DFT results

Calculations on C10H10LiNO3 (C2) with r²SCAN+rVV10 yield a layer height h from lowest to highest nucleus of 13.53 Å, a repeat distance per layer in the bulk of 12.50 Å and a closest interlayer contact distance of 2.31 Å. With r²SCAN+rVV10 with HSE06 band edges, we obtain for a Cs monovacancy (VCs) in CsSe₃Te (P2₁/c, no. 14) (at the defect's most favorable μ limit) a formation energy (EF = Eg/2) of 0.06 eV. With DFT (r2SCAN), we obtain for Ir₂MnTe₆(010) surface (C2/m, no. 12) (outermost layer Ir2MnTe6, subsurface Ir2MnTe6) a specific surface energy of 0.80 J m-2. With r²SCAN with HSE06 band edges, we obtain for a Zr-on-K antisite defect (ZrK) in Ge₂K₂O₇Zr (C2/c, no. 15) a (3+/+) charge transition level above the VBM of 2.71 eV, a (3+/+) charge transition level below the CBM of 3.23 eV, a (+/3-) charge transition level above the VBM of 4.55 eV and a (+/3-) charge transition level below the CBM of 1.39 eV.